Simulation summary

Compound & Space group & Method & Remark & ΔE$_f$ [eV per atom] \\
\hline
Rb$_2$ThAu$_2$S$_4$ & C2/m & r2SCAN+SOC & - & -1.28 \\
Ca2Ge3 & C2/m & r2SCAN+rVV10 & - & -0.35 \\
Be2CdZn3Te6 & P3m1 & HSE06 & doubtful: it includes the strain energy of another functional's geometry & -0.52 \\
W5Mo3 & Pm & TPSS & doubtful: it includes the strain energy of another functional's geometry & 0.11 \\
NaGaIn$_2$Cl$_6$ & R-3 & PBEsol & - & -1.14 \\
Co$_2$RhNi$_3$Mg$_6$ & Immm & SevenNet-l3i5 (machine-learned potential) & - & -0.11 \\
Sr$_2$Au$_2$CoO$_2$S$_2$ & I4/mmm & r²SCAN & - & -1.39 \\
MoRu4Al3 & P4/mmm & MS0 & - & -0.68 \\
Li2ZnSnSTe3 & Cm & r2SCAN+SOC & doubtful: it includes the strain energy of another functional's geometry & -0.74 \\
ZrSnPtTe6 & Cm & LDA & doubtful: it includes the strain energy of another functional's geometry & -0.40 \\
SrPtZn & P6$_3$/mmc & SCAN & - & -0.84 \\
Ag$_2$CdTiS$_2$Te$_2$ & Fmm2 & optB88-vdW & doubtful: it includes the strain energy of another functional's geometry & -0.51 \\
Rb$_2$TeO$_3$ & P321 & r2SCAN+D3(BJ) & - & -1.65 \\
ordered ZnSiPSb$_{0.5}$As$_{0.5}$ & P1 & PBEsol & - & -0.16 \\
Zn4SnSiO8 & I-4 & PBEsol & - & -1.73 \\
ordered HfPtZn$_{0.75}$Hg$_{0.25}$ & P-1 & MACE-MPA-0 (machine-learned potential) & - & -0.79 \\
MoRu7 & Cmm2 & HSE06 & - & -0.03 \\
Ti$_3$ReNi$_2$ & P4/mmm & vdW-DF-cx & - & -0.42 \\
Ta2VMo3 & P4/mmm & HSE06 & doubtful: it includes the strain energy of another functional's geometry & -0.16 \\
Ba$_4$SbCl$_5$ & Immm & vdW-DF-C09 & - & -2.47 \\
Ru$_2$FePd$_5$ & I4/mmm & HSE06 & not the ground state; doubtful & -0.09 \\
Pb$_2$Hg$_2$Zn$_3$Te$_7$ & R3m & AM05 & doubtful: it includes the strain energy of another functional's geometry & -0.23 \\
YZn2Al3 & P6/mmm & r2SCAN+SOC & - & -0.29 \\
Mg$_3$Pd$_2$AuGa$_3$ & P-62m & r²SCAN & - & -0.51 \\
Zr$_2$RuN$_3$ & P-3m1 & r²SCAN & - & -1.21 \\
Mg2AlIn3Se8 & R-3m & r2SCAN+D3(BJ) & doubtful: it includes the strain energy of another functional's geometry & -0.96 \\
CsNa$_2$As & R3m & MACE-MPA-0 (machine-learned potential) & - & -0.35 \\
Au2Cu2SnSb & I4mm & PBEsol+D3(BJ) & doubtful: it includes the strain energy of another functional's geometry & -0.07 \\
Ta$_2$Ti$_2$C$_3$ & R3m & PBEsol & - & -0.72 \\
HfVPtS$_6$ & P3m1 & HSE06 & doubtful: it includes the strain energy of another functional's geometry & -1.03 \\
CaMg$_5$Bi$_4$ & P-3m1 & mBEEF & - & -0.40 \\
Cu$_2$CdSiSeTe$_3$ & Cm & PBEsol & - & -0.18 \\